According to DD-r²SCAN, Ta incorporated on the Zr sublattice next to Ge incorporated on the Zr sublattice in baddeleyite (O2Zr) (ground-state structure at each charge state q) (remark: not checked against measurements) has a lowest principal value of the elastic dipole (positive if it expands the crystal) (charge +1, Fermi level at the valence band top) of -22.3 eV, a middle principal value of the elastic dipole (positive if it expands the crystal) (charge +1, Fermi level at the valence band top) of -13.7 eV and a highest principal value of the elastic dipole (positive if it expands the crystal) (charge +1, Fermi level at the valence band top) of -3.0 eV.
At the r2SCAN level, Ge on Y's site next to interstitial H in cubic Y2O3 [Ia-3] (in its lowest form at each charge) (remark: not checked against measurements) shows a lowest principal value of the elastic dipole (positive if it expands the crystal) (charge 0) of 4.0 eV, a middle principal value of the elastic dipole (positive if it expands the crystal) (charge 0) of 6.7 eV and a highest principal value of the elastic dipole (positive if it expands the crystal) (charge 0) of 8.9 eV.
At the HSE06 level, a Ga self-interstitial next to N incorporated on the O sublattice in monoclinic Ga2O3 (ground-state structure at each charge state q) (remark: not checked against measurements) shows a lowest principal value of the elastic dipole (positive if it expands the crystal) (charge +2, Fermi level at the valence band top) of 13.4 eV, a middle principal value of the elastic dipole (positive if it expands the crystal) (charge +2, Fermi level at the valence band top) of 19.7 eV and a highest principal value of the elastic dipole (positive if it expands the crystal) (charge +2, Fermi level at the valence band top) of 22.4 eV.
According to DD-r²SCAN, an O vacancy defect next to Ta incorporated on the Hf sublattice in HfO4Zr [Pc] (ordered phase of the alloy, minimum-energy defect configuration at each q) (remark: not checked against measurements) has a lowest principal value of the elastic dipole (positive if it expands the crystal) (charge +1, Fermi level at the valence band top) of -10.9 eV, a middle principal value of the elastic dipole (positive if it expands the crystal) (charge +1, Fermi level at the valence band top) of -8.7 eV and a highest principal value of the elastic dipole (positive if it expands the crystal) (charge +1, Fermi level at the valence band top) of -2.7 eV.
According to DD-r²SCAN, a Ga vacancy defect next to B incorporated on the Ga sublattice in GaN (ground-state structure at each charge state q) (remark: not checked against measurements) has a lowest principal value of the elastic dipole (positive if it expands the crystal) (charge -2, Fermi level at the valence band top) of -15.5 eV, a middle principal value of the elastic dipole (positive if it expands the crystal) (charge -2, Fermi level at the valence band top) of -10.2 eV and a highest principal value of the elastic dipole (positive if it expands the crystal) (charge -2, Fermi level at the valence band top) of -9.8 eV.
At the HSE06 level, the divacancy in Ge (ground-state structure at each charge state q) (remark: the spin is unsure) shows a lowest principal value of the elastic dipole (positive if it expands the crystal) (charge 0) of -17.3 eV, a middle principal value of the elastic dipole (positive if it expands the crystal) (charge 0) of -17.3 eV and a highest principal value of the elastic dipole (positive if it expands the crystal) (charge 0) of -1.1 eV.
According to HSE06, Sb incorporated on the B sublattice in zinc blende AsB (ground-state structure at each charge state q) (remark: not checked against measurements) has a lowest principal value of the elastic dipole (positive if it expands the crystal) (charge 0) of 19.1 eV, a middle principal value of the elastic dipole (positive if it expands the crystal) (charge 0) of 19.1 eV and a highest principal value of the elastic dipole (positive if it expands the crystal) (charge 0) of 28.7 eV.
At the r2SCAN level, an Al vacancy defect next to S incorporated on the N sublattice in AlN (ground-state structure at each charge state q) (remark: not checked against measurements) shows a lowest principal value of the elastic dipole (positive if it expands the crystal) (charge -2, Fermi level at the valence band top) of 0.7 eV, a middle principal value of the elastic dipole (positive if it expands the crystal) (charge -2, Fermi level at the valence band top) of 23.2 eV and a highest principal value of the elastic dipole (positive if it expands the crystal) (charge -2, Fermi level at the valence band top) of 25.3 eV.
According to DD-r²SCAN, P on Si's site next to a vacancy of Si in α-quartz SiO2 [P3221] (in its lowest form at each charge) (remark: depends on the cell's size; the supercell may bias an open shell's anisotropy; not checked against measurements) has a lowest principal value of the elastic dipole (positive if it expands the crystal) (charge +1, Fermi level at the valence band top) of -27.7 eV, a middle principal value of the elastic dipole (positive if it expands the crystal) (charge +1, Fermi level at the valence band top) of 0.9 eV and a highest principal value of the elastic dipole (positive if it expands the crystal) (charge +1, Fermi level at the valence band top) of 13.7 eV.
According to r2SCAN, Zr incorporated on the La sublattice next to F incorporated on the O sublattice in hexagonal La2O3 (ground-state structure at each charge state q) (remark: not checked against measurements) has a lowest principal value of the elastic dipole (positive if it expands the crystal) (charge 0) of -3.7 eV, a middle principal value of the elastic dipole (positive if it expands the crystal) (charge 0) of -0.1 eV and a highest principal value of the elastic dipole (positive if it expands the crystal) (charge 0) of 2.2 eV.
At the r2SCAN level, Ca incorporated on the La sublattice in rhombohedral AlLaO3 [R-3c] (ground-state structure at each charge state q) (remark: rough, as the host's stress is far from linear; not checked against measurements) shows a lowest principal value of the elastic dipole (positive if it expands the crystal) (charge -1, Fermi level at the valence band top) of -2.9 eV, a middle principal value of the elastic dipole (positive if it expands the crystal) (charge -1, Fermi level at the valence band top) of -2.9 eV and a highest principal value of the elastic dipole (positive if it expands the crystal) (charge -1, Fermi level at the valence band top) of -2.4 eV.
At the HSE06 level, interstitial Ta in rutile GeO2 [P42/mnm] (in the lowest form on its migration path) (remark: a rival form or path lies close; not checked against measurements) shows a lowest principal value of the elastic dipole (positive if it expands the crystal) (charge +3, Fermi level at the valence band top) of 41.8 eV, a middle principal value of the elastic dipole (positive if it expands the crystal) (charge +3, Fermi level at the valence band top) of 54.3 eV and a highest principal value of the elastic dipole (positive if it expands the crystal) (charge +3, Fermi level at the valence band top) of 57.4 eV.